Simulation summary

We ran r²SCAN+U on orthorhombic MnVO₄ [Cmcm] and found that its formation energy is -2.18 eV per atom.